{"formula": "VSnO4", "sg": "I4_1md, tetragonal", "xc": "r2SCAN+D3(BJ)-ATM", "maximum local spin moment [Bohr magnetons]": 0.893}